Calculated properties

Calculations on Sc replacing Hf (ScHf) in hexagonal Hf3Zr3CoSb2 (space group P-62m) (16.7% Sc doping) with SCAN+rVV10 yield a density of states within about 0.4 eV of the Fermi level of 0.846 states/eV per atom. Calculations on trigonal Sr6RhPt (space group P-31c) with r2SCAN yield a density of states within about 0.4 eV of the Fermi level of 0.600 states/eV per atom. Calculations on monoclinic Ir2SnPb7 (space group Cm) with r2SCAN yield a density of states within about 0.4 eV of the Fermi level of 0.446 states/eV per atom and an energy of mixing from IrSn4 and IrPb4 in the P4/nbm structure of 3.121 meV/atom. With r2SCAN-L, we obtain for MnCoAl12 (space group Amm2) a density of states within about 0.4 eV of the Fermi level of 0.343 states/eV per atom. With AM05, we obtain for HfNb2WN4 (space group P-6m2) a density of states within about 0.4 eV of the Fermi level of 0.354 states/eV per atom. Calculations on hexagonal Mg2Cu3Ga (space group P6_3/mmc) with MS0 yield a density of states within about 0.4 eV of the Fermi level of 0.268 states/eV per atom. With HSE06, we obtain for orthorhombic LaPd2Zn2 (space group Fmmm) a density of states within about 0.4 eV of the Fermi level of 0.405 states/eV per atom. Calculations on rhombohedral Ta2Nb2CrC5 (space group R-3m) with r2SCAN+rVV10 yield a density of states within about 0.4 eV of the Fermi level of 0.293 states/eV per atom, a spin polarisation near the Fermi level of -0.03 % and a largest spin moment on one atom of 2.259 μB. With HISS, we obtain for Mo replacing Ti (MoTi) in hexagonal Ti3Se4 (space group P6_3/m) (sublattice concentration 1/12) (remark: doubtful: the average over energy may be far from the value at the Fermi level itself, and can even change the other way) a density of states within about 0.4 eV of the Fermi level of 0.337 states/eV per atom. With MS0, we obtain for orthorhombic ScMo2Al2In2 (space group Imm2) a density of states within about 0.4 eV of the Fermi level of 0.489 states/eV per atom and an energy of mixing from ScMo2Al4 and ScMo2In4 in the I4/mmm structure of 26.21 meV/atom. With TASK, we obtain for Sr2PdAg3Sb4 (space group P-4m2) a density of states within about 0.4 eV of the Fermi level of 0.344 states/eV per atom. Calculations on monoclinic Sc7TaPt2Pd4Zn2 (space group Cm) (closely spaced dopants) with PBEsol yield a density of states within about 0.4 eV of the Fermi level of 0.784 states/eV per atom.